DFT results

With HSE06 (VASP, on relaxed structures, mesh: 3, test path: True), we obtain for Ge migration along the O-Si⁴⁺-O path at the Si(110)/SiO2 interface (model D, around site 9, Si-O-Si angles 127° and 125°) a migration barrier Em of 1.09 eV.
Calculations on Sb migration along Si²⁺-O-Si⁴⁺ at the Si(111)/SiO2 interface under +0.4% strain (model A, across site 5, Si-O-Si angle 130°) with HSE06 hybrid DFT yield a migration barrier Em of 0.61 eV.
With HSE06 (VASP, on relaxed structures, mesh: 1, relaxer: hse06), we obtain for the elementary B diffusion step along Si(+1)–O–Si(+4) at crossing 34 (164° Si–O–Si angle) of the +0.7%-strained model A Si(110)–SiO2 boundary a migration barrier Em of 1.21 eV.
With HSE06 hybrid DFT, we obtain for As migration along Si²⁺–Si³⁺–O at the Si(001)/SiO2 interface (model B, entry 6, Si–Si bond length 2.32 Å, Si–O–Si bond angle 137°) a migration barrier Em of 2.09 eV.
Calculations on Si hopping along Si²⁺-O-Si³⁺ at a Si(110)/SiO2 interface, model A (across 9: Si-O-Si 137°) at -0.1% strain with HSE06 hybrid DFT yield a migration barrier Em of 1.09 eV.
Calculations on N migration along Si¹⁺–Si¹⁺–O at the Si(111)/SiO2 interface (model B, entry 25, Si–Si distance 2.36 Å, Si–O–Si angle 134°) with r2SCAN (VASP, relaxed, arrangements: 3, test path: True) yield a migration barrier Em of 5.51 eV.
Calculations on O hopping along O-Ge(for Si⁴⁺)-O in amorphous SiO2, model A (around 49: Si-O-Si 131° and 146°) at -2.2% strain with HSE06 hybrid DFT yield a migration barrier Em of 2.12 eV.
Calculations on S hopping along Si⁰-Si²⁺-O at a Si(001)/SiO2 interface, model A (entry 52: Si-Si 2.40 Å, Si-O-Si 148°) at -1.5% strain with r2SCAN (VASP, on a learned potential's structure) yield a migration barrier Em of 3.27 eV.
Calculations on S migrating via a Si⁴⁺-N-Si⁴⁺ linkage, with N on the O site, in model B of amorphous SiO2 strained by -2.1% (across linkage 1, Si-O-Si 114°) with r2SCAN (VASP, on a learned potential's structure) yield a migration barrier Em of 0.62 eV.
Calculations on O hopping along O-Si⁴⁺-O in large amorphous SiO2, model E (around 130: Si-O-Si 131° and 149°) at -2.2% strain with HSE06 (VASP, on a learned potential's structure) yield a migration barrier Em of 3.13 eV.
With HSE06 (VASP, on relaxed structures, arrangements: 3, test path: True), we obtain for a single H hop via Si⁰-Si²⁺-O (q = +1, Si(001)/SiO2 interface, model A, entry no. 20, r(Si-Si) = 2.36 Å, θ(Si-O-Si) = 139°) a migration barrier Em of 1.66 eV.
With HSE06 (CP2K, on relaxed structures, auxiliary basis: admm-tz2p, mesh: 1, test path: True), we obtain for a single F hop via Si⁰-Si²⁺-O (q = -1, Si(001)/SiO2 interface, model A, entry no. 22, r(Si-Si) = 2.38 Å, θ(Si-O-Si) = 139°) a migration barrier Em of 0 eV.